Task: estimate the r2SCAN result for an O atom (bonded to 2 In and 1 Zn; 3.15 Å from the defect) at an O vacancy (charge 0; the missing O was bonded to 1 In and 2 Zn; nearest metals Zn at 1.6 Å, In at 1.8 Å, Zn at 2.1 Å, Zn at 3.8 Å and In at 4.0 Å) in InGaZnO₄ (amorphous, low density, 5.24 g/cm³) (remark: such values missed their lab check; a learned potential made the glass).
Answer: ¹⁷O quadrupole coupling constant (C_Q) 6.48 MHz and EFG asymmetry parameter η 0.23